According to SevenNet-l3i5 (machine-learned potential), Ga1 Ge1 V4 (P4/mmm) has an average volume per atom of 14 A^3/atom.
At the r2SCAN level, Al7N2P4As (R3m) shows a heat of formation of -0.7 eV/atom.
According to MACE-MPA-0 (machine-learned potential), LiIrSe2 (R-3m) has an average volume per atom of 19 A^3/atom.
At the r2SCAN level, Ag1 F1 Pb1 Se1 (P4/nmm) (biaxially strained by -0.5% in the (001) plane) shows a static dielectric constant of 99.